interstitial H in amorphous In-Mg oxide (In:Mg = 5:1), charge -1, as a hydroxyl whose O is bonded to In at 2.25 Å, In at 2.30 Å, In at 2.31 Å, with the next O 2.11 Å from H / DFT-r2SCAN (remark: a learned potential made the glass; this method's wavenumbers just missed their lab check) / harmonic O-H stretch wavenumber 3542 cm-1 / O-H bond length 0.975 Å / Bader charge of H 0.58 e
interstitial H in amorphous In-Ga-Mg oxide (In:Ga:Mg = 1:1:1), charge -1, as a hydroxyl whose O is bonded to Mg at 2.02 Å, In at 2.14 Å, In at 2.64 Å, with the next O 1.66 Å from H / DFT-r2SCAN (remark: a learned potential made the glass; this method's wavenumbers just missed their lab check) / harmonic O-H stretch wavenumber 3201 cm-1 / O-H bond length 0.988 Å / Bader charge of H 0.61 e
interstitial H in amorphous Sn-Zn-O with an Sn/Zn atomic ratio of 1/1, +1 charge state, OH with O bonded to Sn×2 (2.08/2.09 Å), d(H···O) = 1.45 Å to the next O / DFT-r2SCAN (remark: a learned potential made the glass; this method's wavenumbers just missed their lab check) / harmonic O-H stretch wavenumber 2304 cm-1 / O-H bond length 1.038 Å / Bader charge of H 0.63 e
interstitial H in amorphous In-Y-O with an In/Y atomic ratio of 5/1, -1 charge state, In–OH–Y hydroxyl, d(In–O) = 2.17 Å, d(Y–O) = 2.25 Å, d(H···O) = 1.82 Å to the next O / DFT-r2SCAN (remark: a learned potential made the glass; this method's wavenumbers just missed their lab check) / harmonic O-H stretch wavenumber 3257 cm-1 / O-H bond length 0.988 Å / Bader charge of H 0.59 e
interstitial H in amorphous In-Mg-Zn-O with an In:Mg:Zn atomic ratio of 3:1:2, -1 charge state, Mg–OH–In hydroxyl, d(Mg–O) = 2.20 Å, d(In–O) = 2.30 Å, d(H···O) = 2.45 Å to the next O / DFT-r2SCAN (remark: a learned potential made the glass; this method's wavenumbers just missed their lab check) / harmonic O-H stretch wavenumber 3750 cm-1 / O-H bond length 0.966 Å / Bader charge of H 0.53 e
interstitial H in amorphous In-Al-Zn-O with an In:Al:Zn atomic ratio of 3:1:2, -1 charge state, OH with O bonded to Zn×2 (2.03/2.04 Å) and In (2.25 Å), d(H···O) = 1.65 Å to the next O / DFT-r2SCAN (remark: a learned potential made the glass; this method's wavenumbers just missed their lab check) / harmonic O-H stretch wavenumber 3026 cm-1 / O-H bond length 1.000 Å / Bader charge of H 0.64 e
interstitial H in amorphous In-Hf-Zn-O with an In:Hf:Zn atomic ratio of 3:1:2, +1 charge state, OH with O bonded to Zn×2 (2.10/2.17 Å) and In (2.22 Å), d(H···O) = 1.6 Å to the next O / DFT-r2SCAN (remark: a learned potential made the glass; this method's wavenumbers just missed their lab check) / harmonic O-H stretch wavenumber 2862 cm-1 / O-H bond length 1.009 Å / Bader charge of H 0.63 e
interstitial H in amorphous Ga-Sn-Zn-O with an Ga:Sn:Zn atomic ratio of 1:2:4, -1 charge state, OH with O bonded to Sn×2 (2.08/2.08 Å), d(H···O) = 2.45 Å to the next O / DFT-r2SCAN (remark: a learned potential made the glass; this method's wavenumbers just missed their lab check) / harmonic O-H stretch wavenumber 3607 cm-1 / O-H bond length 0.974 Å / Bader charge of H 0.62 e